Q: What does r2SCAN give for Cu interstitial at the (11-21) twin boundary in WC-type TaN (energetically preferred interstitial position, 0.66 nm² of boundary area per solute atom) (remark: not checked against measurements)?
A: The E_segr vs interstitial solute in bulk TaN (<0 = bound) is -3.64 eV.